Calculated properties

CaAl2Sn2 (space group #164)
functional: r²SCAN
states at the Fermi level per eV per atom of its element (Ca 3d): 0.10
states at the Fermi level per eV per atom of its element (Al 3p): 0.061
states at the Fermi level per eV per atom of its element (Sn 5s): 0.018
states at the Fermi level per eV per atom of its element (Sn 5p): 0.13

FePCl8 (space group Pbcm)
functional: r2SCAN+U+rVV10 shifted to the HSE06 gap
refractive index at 589 nm (along a): 1.86
refractive index at 589 nm (along b): 1.80
refractive index at 589 nm (along c): 1.83

LaYCoCu (space group #38)
functional: r²SCAN
magnetisation: 0.058 T
spin polarisation at Fermi level: 13 %

ZnIn5Ga4 (space group #12)
functional: r²SCAN
resistivity times mean free path along worst axis: 12.0 ×10⁻¹⁶ Ω m²